DFT results

We ran SevenNet-l3i5 (machine-learned potential) on Mo substituting for W (next to 6 Se) in W2Se3Te [No. 156] (1/8 substitution) (remark: doubtful: it includes the strain energy of another functional's geometry) and found that its substitution energy is -0.37 eV. When Al substituting for Si (site 3 of 5) in SnSi5C6 [No. 8] (1/10 substitution) is calculated with revTPSS (remark: doubtful: it includes the strain energy of another functional's geometry), the substitution energy is 1.26 eV.